Simulation summary

With PBE, we obtain for tetragonal La<sub>2</sub>Si in I4/mcm a magnetization M of 0.33 μ_B/atom.
With r²SCAN, we obtain for tetragonal ScCu<sub>4</sub>Al<sub>8</sub> in I4/mmm a magnetization M of 0.00 μ_B/atom.
With r2SCAN+rVV10, we obtain for tetragonal SrThSb in I4/mmm a magnetization M of 0.30 μ_B/atom.
With r²SCAN, we obtain for Rb2Mg3O4 in Ibam a magnetization M of 0.00 μ_B/atom.
With PBE, we obtain for hexagonal LiIr<sub>3</sub> in P-6m2 a magnetization M of 0.00 μ_B/atom.
Calculations on cubic SrNi<sub>2</sub> in Fd-3m with PBE yield a magnetization M of 0.00 μ_B/atom.
Calculations on triclinic RaWOS<sub>3</sub> in P1 with r2SCAN+rVV10 yield a magnetization M of 0.00 μ_B/atom.
Calculations on cubic Ru<sub>2</sub>VSb in Fm-3m with r²SCAN yield a magnetization M of 0.00 μ_B/atom.
With r2SCAN+rVV10, we obtain for α-Pb3V2O8 in C2 a magnetization M of 0.00 μ_B/atom.
With r2SCAN+rVV10, we obtain for antifluorite Na<sub>2</sub>Po a magnetization M of 0.00 μ_B/atom.
With r2SCAN+rVV10, we obtain for rhombohedral PbI<sub>2</sub> in R3m a magnetization M of 0.00 μ_B/atom.
Calculations on cubic CdSc<sub>2</sub>Se<sub>4</sub> in Fd-3m with r2SCAN+rVV10 yield a magnetization M of 0.00 μ_B/atom.
With r²SCAN, we obtain for Ca3NdNi4 in R-3m (remark: 4f moments left out; the magnetic order is undecided) a magnetization M of 0.00 μ_B/atom.
Calculations on hexagonal YHS in P-6m2 with r2SCAN+D4 yield a magnetization M of 0.00 μ_B/atom.
Calculations on monoclinic HfO(SO<sub>4</sub>) in C2/c with r²SCAN yield a magnetization M of 0.00 μ_B/atom.
With r²SCAN, we obtain for AcTlSi in Imma a magnetization M of 0.00 μ_B/atom.
With r2SCAN+rVV10, we obtain for rhombohedral YInF<sub>6</sub> in R-3 a magnetization M of 0.00 μ_B/atom.
With PBE, we obtain for tetragonal SrGa<sub>4</sub> in I4/mmm a magnetization M of 0.00 μ_B/atom.
Calculations on hexagonal Ba<sub>3</sub>Te<sub>2</sub>O<sub>9</sub> in P6<sub>3</sub>/mmc with r²SCAN yield a magnetization M of 0.00 μ_B/atom.
Calculations on orthorhombic ZrPt in Cmcm with r²SCAN yield a magnetization M of 0.00 μ_B/atom.
With r²SCAN, we obtain for α-Na<sub>3</sub>AlH<sub>6</sub> a magnetization M of 0.00 μ_B/atom.
Calculations on rhombohedral CaRh<sub>3</sub> in R-3m with r²SCAN yield a magnetization M of 0.00 μ_B/atom.
Calculations on orthorhombic Pu<sub>3</sub>Mg<sub>4</sub>Ni<sub>4</sub> in Immm with r²SCAN (remark: the magnetic order is undecided) yield a magnetization M of 0.00 μ_B/atom.
With PBEsol, we obtain for tetragonal Sc<sub>4</sub>Sn<sub>2</sub>C in I4/mmm a magnetization M of 0.00 μ_B/atom.
With r²SCAN, we obtain for monoclinic La<sub>2</sub>GdYO<sub>6</sub> in Pm a magnetization M of 0.00 μ_B/atom.
Calculations on rhombohedral Ta<sub>4</sub>Nb<sub>2</sub>Hg<sub>2</sub>C<sub>3</sub> in R-3m with r²SCAN yield a magnetization M of 0.00 μ_B/atom.
With r²SCAN, we obtain for K2Te2S in Cc a magnetization M of 0.00 μ_B/atom.
Calculations on rhombohedral ordered CaTe<sub>0.5</sub>S<sub>0.5</sub> in R-3m with r²SCAN yield a magnetization M of 0.00 μ_B/atom.
Calculations on orthorhombic LiHS in Ama2 with r2SCAN+rVV10 yield a magnetization M of 0.00 μ_B/atom.
With r²SCAN, we obtain for trigonal Cs<sub>3</sub>TlV<sub>2</sub>O<sub>6</sub>F<sub>2</sub> in P-3m1 a magnetization M of 0.00 μ_B/atom.
With r2SCAN+U, we obtain for Hg2CrO5 in P21/m a magnetization M of 0.00 μ_B/atom.
With r2SCAN+rVV10, we obtain for monoclinic HgIn<sub>2</sub>S<sub>4</sub> in P2<sub>1</sub>/m a magnetization M of 0.00 μ_B/atom.